| formula | symmetry | case | functional | remark | result |
|---|---|---|---|---|---|
| AuRh2Zr2(100) | P4/mbm, No. 127 | 3.7 Å film | optB86b-vdW | - | density of states within about 0.2 eV of the Fermi level 1.366 states/eV per atom |
| FePd3(11-20) | R-3m, No. 166 | 4.1 Å film | HSE06 | doubtful: the cells may be in different spin or electronic states, so their differences needn't come from the stated change | density of states within about 0.2 eV of the Fermi level 0.336 states/eV per atom; spin polarisation near the Fermi level -26.41 %; largest spin moment on one atom 3.483 μB |
| MnNi6Pt5(010) | Cmmm, No. 65 | 16.8 Å film | PBEsol | - | density of states within about 0.2 eV of the Fermi level 1.577 states/eV per atom; spin polarisation near the Fermi level -23.55 %; largest spin moment on one atom 3.328 μB |
| N5Ti2Zr3(001) | I4/mmm, No. 139 | 11.1 Å film | r2SCAN | doubtful | density of states within about 0.2 eV of the Fermi level 0.445 states/eV per atom |
| Ca2YZn3 | P4/mmm | (110) surface, 7.6 Å film | r2SCAN | doubtful | density of states within about 0.2 eV of the Fermi level 0.926 states/eV per atom |
| Rh8In | I4/mmm | (100) surface, 8.1 Å film | r2SCAN+rVV10 | - | density of states within about 0.2 eV of the Fermi level 1.691 states/eV per atom |
| BaZn | - | (110)-oriented film, about 11 Å thick, with La for the outermost Ba | optB88-vdW | - | density of states within about 0.2 eV of the Fermi level 0.870 states/eV per atom |
| MnSn2Y6(10-10) | P-62m, No. 189 | 14.0 Å film | PBEsol | - | density of states within about 0.2 eV of the Fermi level 0.924 states/eV per atom; largest spin moment on one atom 2.512 μB |
| CoSn | P6_3/mmc, No. 194 | - | PBEsol | - | density of states within about 0.2 eV of the Fermi level 1.004 states/eV per atom; mean Fermi velocity 3.000 10⁵ m/s |
| AsIn4Sb3(010) | C2/m, No. 12 | 10.4 Å film | r2SCAN | - | density of states within about 0.2 eV of the Fermi level 0.436 states/eV per atom |
| ScZrP2 | P4/mmm | - | r2SCAN | - | density of states within about 0.2 eV of the Fermi level 0.334 states/eV per atom; mean Fermi velocity 7.374 10⁵ m/s |
| PdNi5 | P-6m2 | - | HSE06 | doubtful: the run may have ended in a false, metastable or unconverged electronic or spin state | density of states within about 0.2 eV of the Fermi level 0.335 states/eV per atom; spin polarisation near the Fermi level -24.65 %; largest spin moment on one atom 1.091 μB |